Calculated properties

Compound & Symmetry & Case & Method & Remark & Result \\
\hline
Mn3Cu4Ge2 & - & (10-10) film, about 12 Å thick (on the ordered crystal's own axes) & DFT-HSE06 & - & work function φ 4.28 eV \\
YAgSSe & #4 & (100) slab, slab thickness = 12.5 Å & DFT-r2SCAN & - & surface energy σ 0.56 J m⁻² \\
Sc4CuTe & #11 & - & DFT-HSE06 & doubtful: it includes the strain energy of another functional's geometry & formation energy per atom -0.49 eV per atom \\
Cd6HgTe7 & R3m & neutral Te-on-Cd antisite (site 5 of 6), 42-atom cell & sX-LDA & - & calculated largest eigenvalue gap in the neighborhood of the Fermi level 0.552 eV; calculated HOMO-LUMO gap 0.552 eV \\
SrRhCoSi2 & I-4m2 & Ge substituting for Si, 1 in 10 & DFT-PBEsol & - & energy of substitution 0.31 eV \\
RbCl3 & #2 & (100) slab, slab thickness = 16.5 Å & HSE12s & - & calculated minimum direct band gap 3.726 eV \\
Ca2HfO4 & Pbam & (100) surface, 8.5 Å film & HISS & - & ionization potential 7.10 eV \\
Co4PdNi & #187 & (11-20) slab, slab thickness = 5.1 Å & BEEF-vdW & - & work function φ 4.67 eV \\
Zn2ZrGe2 & #63 & (110) slab, slab thickness = 11.2 Å & BLYP & - & work function φ 4.22 eV \\
AuCuIn4 & #123 & (101) slab, slab thickness = 7.4 Å & DFT-HSE06 & - & calculated band-gap energy 0.00 eV \\
Mg5InGa2 & #21 & - & r2SCAN+D3(BJ) & doubtful: it includes the strain energy of another functional's geometry & excess enthalpy over a mechanical mixture of I4/mmm In3Ga and I4/mmm Mg3Ga -30.49 meV/atom \\
Ca4AlSn3 & #140 & (101) slab, slab thickness = 10.6 Å & DFT-r2SCAN & - & calculated minimum direct band gap 0.392 eV \\
AgBiSnS4 & #74 & gallium substitutional on tin, sublattice concentration 1/4 & DFT-PBEsol & - & calculated HOMO-LUMO gap 0.000 eV \\
La2Ir2Ni & Immm & (100) surface, 4.3 Å film & DFT-HSE06 & - & work function φ 2.54 eV \\
Au6CuAl2 & Fmmm & - & DFT-r2SCAN & - & N(E) within ~0.2 eV of EF 0.270 states/eV per atom \\
K2LaReN4 & #82 & - & DFT-HSE06 & - & average volume per atom 20.5 Å^3/atom \\